{"compound": "amorphous In-Zn oxide (In:Zn = 2:1)", "system": "O atom (bonded to 2 In and 2 Zn at 1.98 to 2.19 Å), defect-free, quenched sample 8", "method": "r2SCAN with semicore states", "remark": "such values missed their lab check; a learned potential made the glass", "¹⁷O quadrupole coupling C_Q (eQV_zz/h) [MHz]": -2.30}
{"compound": "Ru interstitial inside the layer of free-standing monolayer 2H-WSe2", "method": "HSE", "remark": "the same atoms are lower as another defect; a hybrid suits the metal reservoir poorly; not checked against measurements", "neutral formation energy referenced to hcp Ru [eV]": 4.65}
{"compound": "trigonal lithium metaniobate", "system": "point defect Rh_Nb", "method": "r²SCAN", "r_min(Rh–O), charge state q = -2 [Å]": 2.01, "Rh displacement from the ideal lattice site, charge state -2 [Å]": 0.17, "r_min(Rh–O), charge state q = -3 [Å]": 2.03, "Rh displacement from the ideal lattice site, charge state -3 [Å]": 0.18}
{"compound": "β-trisilicon tetranitride", "system": "(P_Si + O_i) complex, total magnetic moment 0 μB for q = +1 and 1 μB for q = 0, metastable configuration at q = 0", "method": "HSE", "remark": "the pair isn't bound at some charges", "trap level E_t − E_v (0/+1) [eV]": 4.07, "trap depth E_c − E_t (0/+1) [eV]": 1.69}
{"compound": "lanthanum-doped ZrO2 in the polar Pca2_1 phase, La on 12.5% of cation sites with compensating V_O on 3.12% of O sites", "system": "epitaxially strained to the (111) plane of the polar phase at 0% biaxial strain, in its own lowest-energy orientation, single Zr28La4O62 SQS", "method": "GGA-PBEsol", "remark": "not checked against measurements; the polar phase is strongly distorted; the best-oriented polar phase is strongly distorted", "relative energy with respect to the ferroelectric Pca2_1 film [meV per formula unit]": 0.0}
{"compound": "TS1 for Al-Sb hydrolysis of AlCl2(H2O)-SbH2 (AlSb cluster model) in water", "system": "3 further explicit waters, in pure water, hydrolysis; at this point: Al-Sb breaks", "method": "B3LYP-D4/C-PCM", "internuclear distance of the scissile Al–Sb bond to the leaving group [Å]": 3.536, "imaginary frequency (absolute value) [cm⁻¹]": 97}
{"compound": "rutile (titanium(IV) oxide)", "system": "point defect Pt_Ti, charge +2, spin 1, about C1 symmetry, nucleus: O with 1 Pt at 1.96 Å and 2 Ti at 1.97 to 1.99 Å, 2.52 Å from the atom with the most spin, mean of 2 alike", "method": "r2SCAN on HSE06 geometries", "remark": "in a test radical the isotropic part was over 25% off the all-electron value", "a_iso(¹⁷O) [MHz]": -5.39, "¹⁷O dipolar hyperfine coupling T (A∥ = a_iso + 2T) [MHz]": -8.80}
{"compound": "SnSSe/ZrS2 van der Waals bilayer in AbC BcA stacking, upper SnSSe layer with S facing ZrS2, Se facing vacuum and Sn in between", "system": "stacking listed bottom to top, anions in uppercase, layers strained to a common in-plane lattice constant", "method": "optB86b-vdW", "remark": "not checked against measurements", "VBM relative to the vacuum level above [eV]": -5.967, "conduction band minimum relative to the top vacuum level [eV]": -5.289}
{"compound": "non-crystalline In–Ga–Zn oxide with [In]:[Ga]:[Zn] = 2:1:2", "system": "O atom (bonded to 1 In, 1 Ga and 1 Zn at 1.80 to 2.05 Å), pristine structure from quench run 7", "method": "LAK on r2SCAN geometries", "remark": "such values missed their lab check; a learned potential made the glass", "¹⁷O quadrupole coupling C_Q (eQV_zz/h) [MHz]": 4.54}
{"compound": "wolfram (W)", "space_group": "Im-3m", "system": "ordered In-for-W substitution (1 per 16 W sites), W15In cell in Pm-3m, no net charge, uniaxial-stress tension in [100], other stress components zero", "method": "r²SCAN", "strain energy at 15% tensile strain [meV atom⁻¹]": 247.9, "strain energy at 17.5% tensile strain [meV atom⁻¹]": 302.8, "strain energy at 18.1% tensile strain [meV atom⁻¹]": 316.8, "strain energy at 18.8% tensile strain [meV atom⁻¹]": 330.0, "strain energy at 19.4% tensile strain [meV atom⁻¹]": 343.4, "strain energy at 20% tensile strain [meV atom⁻¹]": 356.0}
{"compound": "gas-phase ion-pair formation e⁻ + GeCl2(OMe2) → GeCl2⁻ + Me2O⁺ + e⁻", "method": "CCSD(T)//ωB97X-D3(BJ)", "remark": "not checked against measurements", "0 K thermochemical limit for the reaction [eV]": 9.18}
{"compound": "electron-induced ion-pair dissociation of gaseous Mn(SiH3)(CO)5 into CO⁺ and Mn(SiH3)(CO)4⁻", "method": "ωB97M-V//ωB97X-D3(BJ)", "remark": "not checked against measurements; far from the other functionals", "0 K thermochemical limit for the reaction [eV]": 13.62}
{"compound": "MgO", "space_group": "Fm-3m", "system": "Ga on Mg's site next to Li on Mg's site, charge 0, atom: O with 1 Ga at 1.99 Å, 4 Mg at 2.06 to 2.17 Å and 1 Li at 2.19 Å, 2.0 Å from the defect", "method": "r2SCAN ΔSCF", "remark": "such values missed their lab check", "E_B(O 1s) − E_B(O 1s, perfect crystal) [eV]": 0.08, "initial-state contribution to the O 1s core-level shift relative to the perfect crystal [eV]": 0.30, "final-state term of the O 1s CLS (referenced to the defect-free bulk) [eV]": -0.22}
{"compound": "InGaAs2", "system": "arsenic recoil atom, CuAu-ordered zinc blende, PKA bonded to 2 Ga and 2 In, 144-atom supercell, 0 K, recoil along [0.53 -1 -0.79], 57° from the nearest bond direction, impact parameter 1.5 Å to the In atom 4.7 Å ahead, single trajectory at E_PKA = 11.9 eV", "method": "r2SCAN molecular dynamics", "E_pot(t = 62.29 fs) − E_pot(perfect crystal) [eV]": 7.36, "E_pot(t = 92.08 fs) − E_pot(perfect crystal) [eV]": 8.47, "E_pot(t = 135.87 fs) − E_pot(perfect crystal) [eV]": 9.35, "E_pot(t = 203.37 fs) − E_pot(perfect crystal) [eV]": 8.81, "E_pot(t = 300.87 fs) − E_pot(perfect crystal) [eV]": 9.35, "E_pot(t = 450.87 fs) − E_pot(perfect crystal) [eV]": 8.62}
{"compound": "dangling bond on a germanium atom with two Ge and one O nearest neighbors, in the vicinity of the GeO2/Ge(001) interface", "system": "0.9 Å into the Ge from interface 1, total charge 0, reaction: among the atoms of Ge-H + HCl, a step that breaks Ge-H and O-H and forms Ge-Cl and H-H", "method": "HSE06 + transition-state theory with a kT/h prefactor", "remark": "one path at one site in one model; a more direct path may be much lower; the products have a lower arrangement; not checked against measurements", "log10(k_reverse [s⁻¹]) at 125 °C, incl. ZPE": 11.0, "log10(k_reverse [s⁻¹]) at 400 °C, incl. ZPE": 12.0}
{"compound": "Pd on W's site in amorphous W2C", "system": "mean over sites", "method": "r²SCAN", "remark": "not checked against measurements; a learned potential made the glass; only 1 site gave a value; sites were chosen for an easy hop of the host's atom", "E_b(solute–V_W), neighbouring pair, positive for attraction [eV]": -0.77, "migration barrier into a neighboring W vacancy [eV]": 0.83, "ΔE_a vs W self-diffusion, vacancy hop (barrier difference − binding) [eV]": 0.58}